DFT results

HISS gives an O vacancy with added H near the interface of amorphous SiO2 on β-Ga2O3(-201) (interface 1, 1.0 Å deep in β-Ga2O3) (remark: one site in one model; shallow levels aren't counted; the passivant doesn't stay bonded at the defect; its depth differs with its charge) a stable charge with the Fermi level at the VBM of β-Ga2O3 of 3 e and a stable charge with the Fermi level at the CBM of β-Ga2O3 of 1 e. TASK predicts that N on O's site with added H near the interface of amorphous Al2O3 on β-Ga2O3(-201) (interface 1, 1.1 Å deep in β-Ga2O3) (remark: one site in one model; shallow levels aren't counted; the passivant doesn't stay bonded at the defect; includes a wider rearrangement of the stack) has a stable charge with the Fermi level at the VBM of β-Ga2O3 of 2 e and a stable charge with the Fermi level at the CBM of β-Ga2O3 of 0.00 e.